1. SnTiIr₂ in I4/mmm, tetragonal: r²SCAN mean Bader charge (Ir) -1.13 e, mean Bader charge (Ti) 1.54 e, mean Bader charge (Sn) 0.72 e
2. Ga₃Ni in Cmcm, orthorhombic: r²SCAN mean Bader charge (Ni) -0.61 e, mean Bader charge (Ga) 0.20 e